DFT results

- As3 Ba1 (P2₁/c): DFT-PBEsol cell volume per atom 27.7 Å3/atom
- MgSc2Cu (P4/mmm): SCAN+rVV10 DOS within ~0.2 eV of E_F 0.620 states/eV per atom, average Fermi velocity 3.801 10⁵ m/s
- Ba2 Cr1 O4 (I4/mmm): SevenNet-l3i5 (machine-learned potential) (remark: without LO-TO splitting) ω_max(Γ) 454 cm-1
- Mo1 Nb2 Ta4 (Cmmm): DFT (LDA) cell volume per atom 17.3 Å3/atom